Calculated properties

rhombohedral SnSb2Te4 (space group R-3m, #166) by HSE => theoretical band gap 0.5 eV
ε-Ag3Sn (space group Pmmn, #59), -2% biaxial strain in the (001) plane by r²SCAN => theoretical band gap 0.0 eV; vs measured: unstrained Ag3Sn (Pmmn): band gap 0 eV (a metal, no gap)